DFT results

| formula | symmetry | theory | frequency of the lowest Γ-point optical mode (negative values denote imaginary frequencies) [cm^-1] |
|---|---|---|---|
| Sr2Bi2O7 | Imma | SevenNet-0 (machine-learned potential) | 53.32 |